Calculated properties

1. zinc-blende ZnS (F-43m), Ta on Zn's site: r²SCAN with HSE06 band edges (remark: such peaks were too low in GaN) PL band maximum ħω_max for radiative capture of a CBM electron in charge state +2 1.80 eV